DFT results

An O atom (bonded to 4 In; 3.36 Å from the defect) at interstitial H (charge -1; as a hydroxyl; nearest metals Zn at 2.4 Å, Ga at 2.9 Å, In at 2.9 Å, In at 2.9 Å and In at 3.0 Å) in non-crystalline In–Ga–Zn oxide with [In]:[Ga]:[Zn] = 2:1:1 was studied in r2SCAN (remark: not checked against measurements; a learned potential made the glass; it may ionize in a larger cell; metals trap two of the electrons, and in HSE06 such forms are almost never as stable as charge +1; without the cell's charged background, about 0.2 eV higher per unit of positive charge; with the core hole its sign may differ), where its ΔEB(O 1s, initial state) with respect to the pristine-film O average equals -0.89 eV and its initial-state chemical shift of the O 1s XPS binding energy from the same atom's defect-free value equals -0.28 eV. A C atom (in C2F3O2; bonded to 2 O and C) of reacted CF3COOH (split into C2F3O2 (on Al) and H (on O)) on pristine α-Al2O3(0001) (coverage 0.73 per nm²) was studied in HSE06 ΔSCF on r²SCAN+rVV10 geometries (remark: its lab check passed, but had no case like this; other products may be lower; less sure, as electrons probably drifted into a level that the hole pulls down), where its C 1s core-level binding energy (CLBE, from the surface's pre-adsorption vacuum level, aligned to one measured peak) equals 294.73 eV. the splitting of the Zn(OH)(H2O)2-OZn(OH)(H2O)2 cluster at its Zn-O linkage by H2PO4⁻ in aqueous medium (model for IGZO, ITO and other In, Ga, Zn or Sn oxides) (3 further explicit waters, etchant at 1 mol/L, a path on which the metal first binds the new group) was studied in PBE0-D3(BJ)/SMD//B3LYP-D4 (remark: this method missed its lab check; includes the metal's uptake of water; the metal may hold too few waters; forms with a further bridge, which can be much lower, were left out), where its ΔG(separated reactants → reactant complex) at 25 °C equals -35.0 kJ/mol, its Gibbs free energy of the first transition state (Zn-O bond formation) relative to the separated reactants at 25 °C equals -20.6 kJ/mol, its free energy of intermediate 1 (bond not yet cleaved, new ligand other than water bound to the metal) at 25 °C with respect to the separated reactants equals -44.5 kJ/mol, its relative Gibbs energy ΔG of INT2 (bond uncleaved, incoming non-water group bound to the metal, 25 °C, separated reactants as zero) equals -38.3 kJ/mol, its free energy at 25 °C of the third activated complex (cleavage of the Zn-O bond) with the separated reactants taken as zero equals -17.3 kJ/mol and its relative Gibbs energy of the post-reaction complex (25 °C, separated reactants as zero) equals -43.7 kJ/mol. Within r²SCAN with semicore states, an O atom (bonded to 3 Ga at 1.82 to 1.87 Å) in non-crystalline In–Ga–Zn oxide with [In]:[Ga]:[Zn] = 1:1:4 (defect-free, quenched sample 2) (remark: such values missed their lab check; a learned potential made the glass) is found to have a ¹⁷O quadrupolar coupling constant C_Q of 5.40 MHz. the gas-phase dissociative ionization e⁻ + SnMe2(NMe2) → SnMe2 + NMe2⁺ + 2 e⁻ was studied in ωB97M-V//ωB97X-D3(BJ) (remark: not checked against measurements; a ground state's spin is unsure; the ion is taken intact, though it has a lower isomer), where its thermodynamic threshold energy at 0 K equals 10.36 eV. Within r²SCAN+rVV10 on r²SCAN geometries, an extra Ga atom in organosilicate low-k glass (SiCOH) with one methyl group bonded to each Si (mean over cells' lowest sites) (remark: not checked against measurements; the glass is a bond-switching model; inside a band) is found to have a charge-state transition level (2+/+) referenced to the VBM of -0.52 eV. Within r2SCAN, Zn_Mo at the (112)[1-10] symmetric tilt grain boundary in C11b MoSi2 (most stable site, one solute atom per 0.82 nm²) is found to have a r_min(Zn–Si) measured from the solute of 2.53 Å, a r_min(Zn–Mo) measured from the solute of 3.02 Å and a Voronoi volume of the Zn solute of 16.6 Å3. Within RPBE//rev-vdW-DF2, the CH2C(C)CH* + O* → CH2C(C)C* + OH* step on the (10-15) surface of Ru is found to have an Ea relative to separately adsorbed reactants of 1.76 eV.